{"compound": "Ba3MnNpS6", "space_group": "R-3c", "method": "r2SCAN+rVV10", "electron mass (along c) [m_e]": 11}
{"compound": "MgZr(PO4)2·4H2O", "space_group": "P-1", "method": "r2SCAN meta-GGA", "electron mass (at 18° from [1−10]) [m_e]": 1.3, "electron mass (at 13° from [110]) [m_e]": 1.6}
{"compound": "C12H13O9Rb", "space_group": "P-1", "method": "r2SCAN+rVV10", "electron mass (at 12° from [10−1]) [m_e]": 4.0, "electron mass (at 6° from [101]) [m_e]": 25}
{"compound": "BaCaPI", "space_group": "R3m", "method": "r2SCAN+rVV10", "electron mass (in the ab plane) [m_e]": 0.48, "electron mass (along c) [m_e]": 0.51}
{"compound": "K2CaNpSe4", "space_group": "P2/m", "method": "r2SCAN+rVV10", "electron mass (along b) [m_e]": 3.4, "electron mass (at 2° from a) [m_e]": 4.4}
{"compound": "Sr5Al2Sb6", "space_group": "Pnma", "method": "r2SCAN+rVV10", "electron mass (along b) [m_e]": 0.96, "electron mass (along c) [m_e]": 1.2, "electron mass (along a) [m_e]": 3.3}
{"compound": "C9H4Ag2N2O3", "space_group": "C2/c", "method": "r2SCAN+rVV10", "electron mass (at 8° from [10−1]) [m_e]": 0.56, "electron mass (at 27° from [101]) [m_e]": 0.95}
{"compound": "ScMoO4F", "space_group": "C2/m", "method": "r2SCAN meta-GGA", "electron mass (along b) [m_e]": 1.1, "electron mass (along a) [m_e]": 1.4}